First-principles data

formula; case; theory; remark; ⁶⁷Zn quadrupole coupling constant (C_Q) [MHz]
amorphous InGaZnO4 quenched at 3 K/ps; "Zn atom (bonded to 4 O; 3.48 Å from the defect) at interstitial H (charge -1; as a hydroxyl; nearest metals Zn at 2.3 Å, Ga at 2.3 Å, In at 2.5 Å, Ga at 2.8 Å and In at 2.8 Å)"; HSE06 on r2SCAN geometries; "such values missed their lab check; a learned potential made the glass; it may ionize in a larger cell; metals trap two of the electrons, and in HSE06 such forms are almost never as stable as charge +1"; 6.0